Simulation summary

formula & space group & method & remark & result \\
\hline
tetragonal O1 Ti1 V3 & P4/nmm, No. 129 & DFT-r2SCAN & - & max. atomic moment 0.88 Bohr magnetons; Js 0.00 T; magnitude of the spin polarisation of the Fermi-level density of states 0.00 %; energy of the lowest non-ferromagnetic order relative to the ferromagnetic state -10 meV per magnetic atom \\
hexagonal Hf1 Li2 N9 V6 & P63/mcm, No. 193 & DFT-r2SCAN & the magnetic order is undecided & max. atomic moment 0.16 Bohr magnetons; Js 0.00 T; magnitude of the spin polarisation of the Fermi-level density of states 0.00 %; energy of the lowest non-ferromagnetic order relative to the ferromagnetic state -2 meV per magnetic atom \\
tetragonal Ba1 Cu1 O6 Si2 & I4/mmm, No. 139 & r2SCAN+U & - & max. atomic moment 0.70 Bohr magnetons; Js 0.00 T; energy of the lowest non-ferromagnetic order relative to the ferromagnetic state -5 meV per magnetic atom \\
trigonal Co1 Ni1 Pt1 & P3112, No. 151 & DFT-r2SCAN & - & max. atomic moment 2.11 Bohr magnetons; Js 0.96 T; magnitude of the spin polarisation of the Fermi-level density of states 64 %; energy of the lowest non-ferromagnetic order relative to the ferromagnetic state 91 meV per magnetic atom \\